rev-vdW-DF2 gives NH2 adsorbed on Ru(0001) precovered with 1.9 chd per nm² (1.59 nm² cell, chd: 1,3-cyclohexadiene) a smallest bond length between N of the adsorbate and Ru of the surface of 2.12 Å and a length of the longest N-H bond within the adsorbed species of 1.03 Å.